DFT results

Within r2SCAN+U, Cu6Al2CrTiO10 (Cm) is found to have an energy of formation of -1.93 eV per atom.